| Formula | Case | Method | Resistivity–mean free path product, constant-λ approximation [×10⁻¹⁶ Ω m²] |
|---|---|---|---|
| A15 Nb3Ir | r2SCAN-relaxed structure | HSE | 16.5 |